Computed values

EAM (force field) predicts that CoNi₃Cu₂ [#156] has a lowest optical phonon at the zone centre (negative if imaginary) of 65.85 cm⁻¹. PET-OMat-S (machine-learned potential) gives Hf₅Fe₄Pd [#123] a lowest optical phonon at the zone centre (negative if imaginary) of 37.90 cm⁻¹. PBEsol predicts that Ti3Nb2C2N3 [I4/mmm] has a lowest optical phonon at the zone centre (negative if imaginary) of 119.3 cm⁻¹. PBEsol gives W4Mo2C3 [Cm] a lowest optical phonon at the zone centre (negative if imaginary) of 104.3 cm⁻¹. MACE-MPA-0 (machine-learned potential) predicts that MnZnF₄ [#14] (remark: not the ground state) has a lowest optical phonon at the zone centre (negative if imaginary) of 83.30 cm⁻¹. SevenNet-l3i5 (machine-learned potential) gives K₂CaSn₂S₄ [#12] a lowest optical phonon at the zone centre (negative if imaginary) of 37.83 cm⁻¹. PBEsol gives ScCuOS [#129] a lowest optical phonon at the zone centre (negative if imaginary) of 42.50 cm⁻¹. EAM (force field) gives Zr3Co2Cu3 [P-62m] (remark: doubtful: it relaxed to a cell whose proportions differ from the given one's by over 8%) a lowest optical phonon at the zone centre (negative if imaginary) of 78.88 cm⁻¹. SevenNet-l3i5 (machine-learned potential) gives TiNbAlN [#187] a lowest optical phonon at the zone centre (negative if imaginary) of 65.36 cm⁻¹. PBEsol gives Pd₅Se [#12] a lowest optical phonon at the zone centre (negative if imaginary) of 39.38 cm⁻¹. MACE-MPA-0 (machine-learned potential) predicts that W4Ir5Zn [P4/mmm] has a lowest optical phonon at the zone centre (negative if imaginary) of 46.71 cm⁻¹. MACE-MPA-0 (machine-learned potential) gives Ca8Ga2Si [C2/m] a lowest optical phonon at the zone centre (negative if imaginary) of 40.03 cm⁻¹.